Calculated properties

According to OFR2, orthorhombic AlTi₃Ag₃Co in #21 (remark: doubtful) has a density of states within about 0.2 eV of the Fermi level of 0.731 states/eV per atom, a spin polarisation near the Fermi level of 17.86 % and a largest spin moment on one atom of 0.860 μB.